compound  case  method  remark  result
a-InGaZnO₄ at a low density of 4.75 g/cm³  H atom (neighbours Zn at 1.76 Å (which has 3 O), Zn at 1.78 Å (4 O); nearest O at 2.26 and 2.35 Å) with the most spin in its sphere at interstitial H (charge 0; as H on metal; nearest metals Zn at 1.8 Å, Zn at 1.8 Å, In at 2.7 Å, Ga at 2.9 Å and In at 3.1 Å)  HSE06 on r2SCAN geometries  a learned potential made the glass; the structure isn't a minimum in HSE06; this form is never the stable one in HSE06  net s spin on the atom (in its PAW sphere) 0.222 electrons
non-crystalline In–Ga–Zn oxide with [In]:[Ga]:[Zn] = 1:3:2  O atom (neighbours Zn at 1.86 Å (which has 2 O), Ga at 1.87 Å (5 O), Zn at 1.97 Å (4 O); 1.79 Å from the defect) at an O vacancy holding one H (charge 0; as H on metal; the missing O was bonded to 2 Ga and 1 Zn; nearest metals Zn at 1.4 Å, Ga at 1.9 Å, Ga at 2.3 Å, Zn at 3.1 Å and Zn at 3.7 Å)  LAK on r2SCAN geometries  a learned potential made the glass; this form is never the stable one in HSE06  net s spin on the atom (in its PAW sphere) 0.004 electrons; net p spin on the atom (in its PAW sphere) 0.073 electrons